According to DD-RSH-CAM, BiYF6 in Fm-3m has a calculated min. direct gap of 10.13 eV.
At the PBEsol level, orthorhombic K4FrBr5 in No. 71 shows a volume of 38.3 Å³ per atom.